{"formula": "BaTa₂O₆ (barium metatantalate)", "sg": "P4/mmm", "case": "(1 0 1) surface", "xc": "DFT-r2SCAN", "specific surface energy [J m⁻²]": 0.91}
{"formula": "Al2 Se2 Te2 Zn1 (1 0 0)", "sg": "C2", "xc": "r2SCAN+rVV10", "specific surface energy [J m⁻²]": 0.61}
{"formula": "TaO", "sg": "Pm-3m", "case": "(310) surface", "xc": "DFT-r2SCAN", "specific surface energy [J m⁻²]": 2.10}
{"formula": "Al1 Co3 Nb2 (101̄3)", "sg": "P6₃/mmc", "xc": "DFT-r2SCAN", "specific surface energy [J m⁻²]": 2.52}